compound, space group, system, functional, result
tetragonal zinc gallate, I-42d, -, HSE, calculated band gap 3.79 eV
tetragonal CuGeP2, P-4m2, -, PBEsol with the coupling to phonons, Sommerfeld coefficient γ 4.11 mJ/(mol K²)
rhombohedral K2NaCu3P2, R-3m, -, "r2SCAN, without spin-orbit coupling, averaged at 300 K", mean hole mass 1.60 mₑ
ZrTiCl4, P-6m2, -, r2SCAN+D4, density 3.70 g/cm³; energy above competing phases 5 meV/atom
LuCoB2, Pnma, -, r²SCAN, net magnetic moment 0.00 μB per atom
hexagonal LiZnSb, P63mc, temperature: 300, "self-consistent phonons (a learned potential corrected by r2SCAN+rVV10, on DFT's structure as the potential relaxed it when warm)", lowest static frequency in the superlattice at 300 K by SCPH in a potential corrected to r2SCAN 25 cm⁻¹; static frequency of the softest mode that doubles the cell at 300 K by SCPH in a potential corrected to r2SCAN 28 cm⁻¹; static frequency of the lowest optical mode at Γ at 300 K by SCPH in a potential corrected to r2SCAN 62 cm⁻¹; anharmonicity σ at 300 K by SCPH as relaxed by a learned potential corrected to r2SCAN+rVV10 0.29; volume at 300 K by SCPH in a potential corrected to r2SCAN 20.33 Å³ per atom; vibrational free energy at 300 K by SCPH in a potential corrected to r2SCAN -28.3 meV per atom
orthorhombic NaPa3O8, Cmmm, -, r2SCAN+rVV10, density 8.94 g/cm³; cohesive energy 7.46 eV/atom
monoclinic Ga3IrSeS2, Cm, -, r2SCAN+rVV10, density 6.90 g/cm³; energy above competing phases -1 meV/atom; cohesive energy 4.35 eV/atom
Cs2NaCoF6, Fm-3m, no spin, r2SCAN+rVV10, volume 15.5 Å³ per atom
orthorhombic CsRbMoSe4, Pnma, -, r2SCAN+rVV10, net magnetic moment 0.00 μB per atom
LuFe2Ge2, I4/mmm, -, r²SCAN, density 8.89 g/cm³; energy above competing phases -21 meV/atom; cohesive energy 4.70 eV/atom; states at Fermi level 0.32 per eV per atom
rhombohedral LaInTe2, R-3m, -, r2SCAN+rVV10, density 5.79 g/cm³; energy above competing phases 113 meV/atom; cohesive energy 4.19 eV/atom